First-principles data

* tetragonal RbLaNb<sub>2</sub>O<sub>7</sub> (P4/mmm): r²SCAN minimum Nb–O interatomic distance 1.77 Å, minimum La–O interatomic distance 2.69 Å, minimum Rb–O interatomic distance 3.14 Å
* monoclinic NiRh<sub>3</sub>Zn<sub>6</sub> (P2<sub>1</sub>/m): r²SCAN minimum Ni–Zn interatomic distance 2.45 Å, minimum Rh–Zn interatomic distance 2.48 Å, minimum Zn–Zn interatomic distance 2.54 Å
* Ti2TaNb8 (C2/m): r²SCAN minimum Nb–Nb interatomic distance 2.68 Å, minimum Ti–Nb interatomic distance 2.80 Å, minimum Ta–Nb interatomic distance 2.85 Å
* tetragonal LaY<sub>3</sub>Al<sub>4</sub> (P4/mmm): r²SCAN minimum Y–Al interatomic distance 3.11 Å, minimum La–Al interatomic distance 3.22 Å
* monoclinic Pb<sub>2</sub>InNpBr<sub>8</sub> (P2/m): r2SCAN+U minimum Np–Br interatomic distance 2.90 Å, minimum Pb–Br interatomic distance 2.96 Å, minimum In–Br interatomic distance 3.22 Å
* MoFe2Pt8 (C2/m): r²SCAN minimum Fe–Pt interatomic distance 2.62 Å, minimum Pt–Pt interatomic distance 2.70 Å, minimum Mo–Pt interatomic distance 2.74 Å
* orthorhombic CaPd<sub>3</sub>Si<sub>2</sub> (Imma): r²SCAN minimum Pd–Si interatomic distance 2.44 Å, minimum Ca–Pd interatomic distance 3.10 Å
* Ag3IO6 (C2/m): r²SCAN minimum I–O interatomic distance 1.85 Å, minimum Ag–O interatomic distance 2.05 Å
* tetragonal Sr<sub>2</sub>Pd<sub>4</sub>PtGe<sub>3</sub> (P-4m2): r²SCAN minimum Pd–Ge interatomic distance 2.44 Å, minimum Pd–Pt interatomic distance 2.65 Å, minimum Sr–Pd interatomic distance 3.25 Å
* Ti2AuAl (P4/mmm): r²SCAN minimum Ti–Al interatomic distance 2.84 Å, minimum Ti–Au interatomic distance 2.86 Å
* monoclinic Ni<sub>3</sub>In<sub>4</sub> (C2/m): r²SCAN minimum Ni–In interatomic distance 2.58 Å
* rhombohedral Mn<sub>4</sub>Rh<sub>8</sub>Ga<sub>3</sub>Ge (R-3m): r²SCAN minimum Mn–Rh interatomic distance 2.57 Å, minimum Rh–Ge interatomic distance 2.57 Å, minimum Rh–Ga interatomic distance 2.60 Å
* Pd5Cu4Au4 (I4/m): r²SCAN minimum Pd–Cu interatomic distance 2.61 Å, minimum Cu–Au interatomic distance 2.66 Å
* hexagonal ScMo<sub>2</sub> (P6<sub>3</sub>/mmc): r²SCAN minimum Mo–Mo interatomic distance 2.63 Å, minimum Sc–Mo interatomic distance 3.08 Å
* Pd2RhSe4 (P-1): r²SCAN minimum Pd–Se interatomic distance 2.49 Å, minimum Rh–Se interatomic distance 2.52 Å
* tetragonal W<sub>5</sub>As<sub>4</sub> (I4/m): r²SCAN minimum W–As interatomic distance 2.49 Å, minimum W–W interatomic distance 2.79 Å